DFT results

antiferroelectric PbZrO₃, substitutional Er on the Zr site, each chemical potential set to the energy per atom of the pure element; r²SCAN with HSE06 band edges (remark: the guest's 4f shell is frozen; not checked against measurements); defect formation enthalpy with the Fermi energy at midgap 0.98 eV; ground-state defect charge for EF − EV = Eg/2 -1 e
β-MoSi2 (space group P6222), I on Si's site, with the pure elements as reservoirs; rev-vdW-DF2 with HSE06 band edges (remark: an unsure finite-size correction; not checked against measurements); defect formation enthalpy with the Fermi energy at midgap 7.12 eV; ground-state defect charge for EF − EV = Eg/2 -1 e